First-principles data

PBEsol+SOC gives the (001) MnCoPt₂Ni₂ surface (P2/m, #10) (t_film = 19.0 Å) a WF of 5.12 eV.